Simulation summary

According to LAK on r2SCAN geometries, an In atom (bonded to 6 O; 3.49 Å from the defect) at interstitial H (charge -1; as H on metal; nearest metals In at 1.9 Å, In at 2.0 Å, In at 3.2 Å, In at 3.4 Å and In at 3.5 Å) in amorphous indium-gallium oxide (3:1 In:Ga) (remark: such values missed their lab check, which had only other elements; a learned potential made the glass; usually not the lowest form at this charge) has a ¹¹⁵In nuclear quadrupole coupling constant (C_Q) of 140 MHz.